{"formula": "Ca4Ni", "sg": "Pm-3m, no. 221", "xc": "MACE-MPA-0 (machine-learned potential)", "G_VRH [GPa]": 13.10, "aggregate Young's modulus Y (VRH) [GPa]": 33.05, "single-crystal elastic constant C11 [GPa]": 42.92, "single-crystal elastic constant C12 [GPa]": 13.21, "single-crystal elastic constant C44 [GPa]": 12.04, "VRH Poisson's ratio": 0.262}
{"formula": "LaCuBi2", "sg": "P4/nmm", "xc": "DFT (PBEsol)", "G_VRH [GPa]": 31.18, "aggregate Young's modulus Y (VRH) [GPa]": 80.70, "single-crystal elastic constant C11 [GPa]": 113.5, "single-crystal elastic constant C12 [GPa]": 49.50, "single-crystal elastic constant C13 [GPa]": 46.56, "single-crystal elastic constant C33 [GPa]": 83.77}
{"formula": "Cd2MgS2Te", "sg": "Imm2", "xc": "PET-OMAD-S (machine-learned potential)", "G_VRH [GPa]": 14.67, "aggregate Young's modulus Y (VRH) [GPa]": 40.08, "VRH Poisson's ratio": 0.366, "speed of sound (longitudinal, polycrystalline) [km s⁻¹]": 3.927, "polycrystalline shear wave velocity [km s⁻¹]": 1.804, "θD from the mean sound velocity [K]": 201.5}
{"formula": "Ga3As2Sb", "sg": "P3m1, no. 156", "xc": "DFT (r2SCAN)", "G_VRH [GPa]": 40.21, "aggregate Young's modulus Y (VRH) [GPa]": 99.52, "single-crystal elastic constant C11 [GPa]": 121.1, "single-crystal elastic constant C12 [GPa]": 38.11, "single-crystal elastic constant C13 [GPa]": 28.43, "single-crystal elastic constant C33 [GPa]": 136.8}
{"formula": "Rb2NaTiOF5", "sg": "I4mm", "xc": "SevenNet-l3i5+D3(BJ) (machine-learned potential)", "G_VRH [GPa]": 23.98, "aggregate Young's modulus Y (VRH) [GPa]": 60.73, "single-crystal elastic constant C11 [GPa]": 75.71, "single-crystal elastic constant C12 [GPa]": 27.98, "single-crystal elastic constant C13 [GPa]": 28.55, "single-crystal elastic constant C33 [GPa]": 68.94}
{"formula": "CdPb5Se6", "sg": "C2/m, no. 12", "xc": "PET-OMAD-S (machine-learned potential)", "G_VRH [GPa]": 20.93, "aggregate Young's modulus Y (VRH) [GPa]": 55.13, "Γ-point frequency of the computational cell's topmost phonon branch [cm^-1]": 143.4, "mixing energy relative to PbSe and CdSe in the Fm-3m structure [meV/atom]": 5.203, "VRH Poisson's ratio": 0.317, "speed of sound (longitudinal, polycrystalline) [km s⁻¹]": 3.085}
{"formula": "Cs3OI", "sg": "Pm-3m, no. 221", "xc": "DFT (LDA)", "G_VRH [GPa]": 11.42, "aggregate Young's modulus Y (VRH) [GPa]": 28.91, "single-crystal elastic constant C11 [GPa]": 42.19, "single-crystal elastic constant C12 [GPa]": 9.82, "single-crystal elastic constant C44 [GPa]": 9.01}
{"formula": "Ca2AgGa", "sg": "Fm-3m, no. 225", "xc": "SevenNet-0 (machine-learned potential)", "G_VRH [GPa]": 17.55, "aggregate Young's modulus Y (VRH) [GPa]": 45.76, "single-crystal elastic constant C11 [GPa]": 59.26, "single-crystal elastic constant C12 [GPa]": 28.65, "single-crystal elastic constant C44 [GPa]": 19.23, "VRH Poisson's ratio": 0.304}
{"formula": "ordered Zr0.75Ti0.25Te2", "sg": "R-3m, no. 166", "xc": "rVV10", "G_VRH [GPa]": 11.33, "aggregate Young's modulus Y (VRH) [GPa]": 29.96, "single-crystal elastic constant C11 [GPa]": 65.56, "single-crystal elastic constant C12 [GPa]": 17.12, "single-crystal elastic constant C13 [GPa]": 14.48, "single-crystal elastic constant C33 [GPa]": 38.06}
{"formula": "Hf2Ti3NbN6", "sg": "P-6m2", "xc": "PET-OMAD-S (machine-learned potential)", "G_VRH [GPa]": 143.1, "aggregate Young's modulus Y (VRH) [GPa]": 362.0, "single-crystal elastic constant C11 [GPa]": 467.3, "single-crystal elastic constant C12 [GPa]": 157.9, "single-crystal elastic constant C13 [GPa]": 137.3, "single-crystal elastic constant C33 [GPa]": 512.5}
{"formula": "HfVN2", "sg": "I41/amd, no. 141", "xc": "SevenNet-0 (machine-learned potential)", "remark": "not the ground state", "G_VRH [GPa]": 56.02, "aggregate Young's modulus Y (VRH) [GPa]": 157.5, "single-crystal elastic constant C11 [GPa]": 393.0, "single-crystal elastic constant C12 [GPa]": 205.8, "single-crystal elastic constant C13 [GPa]": 220.4, "single-crystal elastic constant C33 [GPa]": 421.9}
{"formula": "CuAl5", "sg": "I4/mcm, no. 140", "xc": "PET-MAD-S 1.6 (machine-learned potential)", "G_VRH [GPa]": 38.62, "aggregate Young's modulus Y (VRH) [GPa]": 101.7, "single-crystal elastic constant C11 [GPa]": 147.0, "single-crystal elastic constant C12 [GPa]": 51.64, "single-crystal elastic constant C13 [GPa]": 67.68, "single-crystal elastic constant C33 [GPa]": 169.3}
{"formula": "InScO3", "sg": "P63/mmc, no. 194", "case": "cell parameters taken from InGaO3", "xc": "DFT (LDA)", "G_VRH [GPa]": 65.33, "aggregate Young's modulus Y (VRH) [GPa]": 181.2, "single-crystal elastic constant C11 [GPa]": 384.1, "single-crystal elastic constant C12 [GPa]": 291.4, "single-crystal elastic constant C13 [GPa]": 175.7}
{"formula": "AlB5P5As", "sg": "Pm, no. 6", "xc": "PET-OMat-S (machine-learned potential)", "G_VRH [GPa]": 96.48, "aggregate Young's modulus Y (VRH) [GPa]": 230.2, "VRH Poisson's ratio": 0.193, "Vickers hardness (empirical model) [GPa]": 14.57, "speed of sound (longitudinal, polycrystalline) [km s⁻¹]": 8.905, "polycrystalline shear wave velocity [km s⁻¹]": 5.491}
{"formula": "Ba2Bi2O2Te2S", "sg": "C2/m, no. 12", "xc": "SevenNet-0 (machine-learned potential)", "G_VRH [GPa]": 13.64, "aggregate Young's modulus Y (VRH) [GPa]": 35.97, "Γ-point frequency of the computational cell's topmost phonon branch [cm^-1]": 470.1, "mixing energy relative to Ba2Bi2O2S3 and Ba2Bi2O2Te3 in the C2/m structure [meV/atom]": -10.84, "VRH Poisson's ratio": 0.318, "speed of sound (longitudinal, polycrystalline) [km s⁻¹]": 2.827}
{"formula": "CsYLuF7", "sg": "Amm2, no. 38", "xc": "DFT (PBEsol)", "G_VRH [GPa]": 31.22, "aggregate Young's modulus Y (VRH) [GPa]": 80.89, "VRH Poisson's ratio": 0.296, "speed of sound (longitudinal, polycrystalline) [km s⁻¹]": 4.572, "polycrystalline shear wave velocity [km s⁻¹]": 2.463}
{"formula": "K2NaLiSSe", "sg": "Pmm2", "xc": "vdW-DF-C09", "G_VRH [GPa]": 14.69, "aggregate Young's modulus Y (VRH) [GPa]": 37.27, "VRH Poisson's ratio": 0.269, "speed of sound (longitudinal, polycrystalline) [km s⁻¹]": 4.363, "polycrystalline shear wave velocity [km s⁻¹]": 2.454}
{"formula": "Mg3Sb2O8", "sg": "R-3m, no. 166", "xc": "PET-OMAD-S+D3(BJ) (machine-learned potential)", "G_VRH [GPa]": 110.8, "aggregate Young's modulus Y (VRH) [GPa]": 257.7, "single-crystal elastic constant C11 [GPa]": 263.4, "single-crystal elastic constant C12 [GPa]": 39.05, "single-crystal elastic constant C13 [GPa]": 75.80, "single-crystal elastic constant C33 [GPa]": 238.8}
{"formula": "HfTiNbIn", "sg": "P4mm", "xc": "MACE-MPA-0 (machine-learned potential)", "G_VRH [GPa]": 42.35, "aggregate Young's modulus Y (VRH) [GPa]": 112.4, "single-crystal elastic constant C11 [GPa]": 133.7, "single-crystal elastic constant C12 [GPa]": 92.80, "single-crystal elastic constant C13 [GPa]": 87.51, "single-crystal elastic constant C33 [GPa]": 180.9}
{"formula": "CaSnO2S", "sg": "P4mm, no. 99", "xc": "SevenNet-l3i5 (machine-learned potential)", "G_VRH [GPa]": 33.55, "aggregate Young's modulus Y (VRH) [GPa]": 87.91, "single-crystal elastic constant C11 [GPa]": 148.6, "single-crystal elastic constant C12 [GPa]": 77.39, "single-crystal elastic constant C13 [GPa]": 41.05, "single-crystal elastic constant C33 [GPa]": 103.5}
{"formula": "MgCdAl4O8", "sg": "F-43m", "xc": "PBEsol+D4", "G_VRH [GPa]": 80.65, "aggregate Young's modulus Y (VRH) [GPa]": 212.3, "Γ-point frequency of the computational cell's topmost phonon branch [cm^-1]": 815.3, "VRH Poisson's ratio": 0.316, "speed of sound (longitudinal, polycrystalline) [km s⁻¹]": 8.210, "polycrystalline shear wave velocity [km s⁻¹]": 4.255}
{"formula": "Ti2Nb4NiRu5", "sg": "I4/mmm, no. 139", "xc": "PET-OMat-S (machine-learned potential)", "G_VRH [GPa]": 58.96, "aggregate Young's modulus Y (VRH) [GPa]": 161.7, "Γ-point frequency of the computational cell's topmost phonon branch [cm^-1]": 288.5, "VRH Poisson's ratio": 0.371, "speed of sound (longitudinal, polycrystalline) [km s⁻¹]": 5.571, "polycrystalline shear wave velocity [km s⁻¹]": 2.520}
{"formula": "RhIrCu6", "sg": "P4/mmm, no. 123", "xc": "PET-OMat-S (machine-learned potential)", "G_VRH [GPa]": 47.81, "aggregate Young's modulus Y (VRH) [GPa]": 131.3, "single-crystal elastic constant C11 [GPa]": 193.3, "single-crystal elastic constant C12 [GPa]": 161.3, "single-crystal elastic constant C13 [GPa]": 161.8, "single-crystal elastic constant C33 [GPa]": 193.6}
{"formula": "Al2Ga2TiO8", "sg": "C2/m, no. 12", "xc": "DFT (PBEsol)", "G_VRH [GPa]": 81.89, "aggregate Young's modulus Y (VRH) [GPa]": 211.9, "Γ-point frequency of the computational cell's topmost phonon branch [cm^-1]": 848.4, "mixing energy relative to Ga4TiO8 and Al4TiO8 in the C2/m structure [meV/atom]": 12.24, "VRH Poisson's ratio": 0.294, "speed of sound (longitudinal, polycrystalline) [km s⁻¹]": 8.012}
{"formula": "MgAl2Se4", "sg": "I-42m, no. 121", "xc": "PET-OMAD-S (machine-learned potential)", "G_VRH [GPa]": 18.38, "aggregate Young's modulus Y (VRH) [GPa]": 47.51, "single-crystal elastic constant C11 [GPa]": 59.00, "single-crystal elastic constant C12 [GPa]": 44.47, "single-crystal elastic constant C13 [GPa]": 23.99, "single-crystal elastic constant C33 [GPa]": 49.47}
{"formula": "LaAg2Al2", "sg": "I4/mmm, no. 139", "xc": "PET-MAD-S 1.6 (machine-learned potential)", "remark": "doubtful: it relaxed to a cell whose proportions differ from the given one's by over 8%", "G_VRH [GPa]": 28.34, "aggregate Young's modulus Y (VRH) [GPa]": 75.62, "single-crystal elastic constant C11 [GPa]": 104.2, "single-crystal elastic constant C12 [GPa]": 51.95, "single-crystal elastic constant C13 [GPa]": 69.08, "single-crystal elastic constant C33 [GPa]": 96.62}
{"formula": "ordered CdS0.375Se0.125Te0.5", "sg": "P3m1, no. 156", "xc": "DFT (PBEsol)", "G_VRH [GPa]": 14.00, "aggregate Young's modulus Y (VRH) [GPa]": 38.24, "single-crystal elastic constant C11 [GPa]": 66.55, "single-crystal elastic constant C12 [GPa]": 39.56, "single-crystal elastic constant C13 [GPa]": 33.88, "single-crystal elastic constant C33 [GPa]": 79.12}
{"formula": "Hg2Mg3ZnS4Se2", "sg": "Pm, no. 6", "xc": "MACE-MPA-0+D3(BJ) (machine-learned potential)", "G_VRH [GPa]": 14.23, "aggregate Young's modulus Y (VRH) [GPa]": 39.34, "Γ-point frequency of the computational cell's topmost phonon branch [cm^-1]": 336.5, "mixing energy relative to HgZn2S2Se and HgMg2S2Se in the R3m structure [meV/atom]": 5.156, "VRH Poisson's ratio": 0.382, "speed of sound (longitudinal, polycrystalline) [km s⁻¹]": 3.969}
{"formula": "LiHfIrSn", "sg": "F-43m, no. 216", "xc": "PET-OMAD-S (machine-learned potential)", "G_VRH [GPa]": 64.48, "aggregate Young's modulus Y (VRH) [GPa]": 168.4, "single-crystal elastic constant C11 [GPa]": 193.6, "single-crystal elastic constant C12 [GPa]": 120.3, "single-crystal elastic constant C44 [GPa]": 94.07, "VRH Poisson's ratio": 0.306}
{"formula": "BaScCuTe3", "sg": "Cmcm, no. 63", "xc": "DFT (PBEsol)", "G_VRH [GPa]": 24.18, "aggregate Young's modulus Y (VRH) [GPa]": 61.30, "VRH Poisson's ratio": 0.268, "speed of sound (longitudinal, polycrystalline) [km s⁻¹]": 3.506, "polycrystalline shear wave velocity [km s⁻¹]": 1.975, "θD from the mean sound velocity [K]": 215.3}
{"formula": "CdHgZn4Se2Te4", "sg": "C2, no. 5", "xc": "MACE-MPA-0 (machine-learned potential)", "G_VRH [GPa]": 17.93, "aggregate Young's modulus Y (VRH) [GPa]": 47.34, "Γ-point frequency of the computational cell's topmost phonon branch [cm^-1]": 183.3, "mixing energy relative to HgZn2SeTe2 and CdZn2SeTe2 in the Imm2 structure [meV/atom]": -0.194, "VRH Poisson's ratio": 0.320, "speed of sound (longitudinal, polycrystalline) [km s⁻¹]": 3.433}
{"formula": "Zr2CuAl", "sg": "I4/mmm", "xc": "PET-MAD-S 1.6 (machine-learned potential)", "G_VRH [GPa]": 32.76, "aggregate Young's modulus Y (VRH) [GPa]": 89.04, "single-crystal elastic constant C11 [GPa]": 138.2, "single-crystal elastic constant C12 [GPa]": 66.72, "single-crystal elastic constant C13 [GPa]": 109.5, "single-crystal elastic constant C33 [GPa]": 140.0}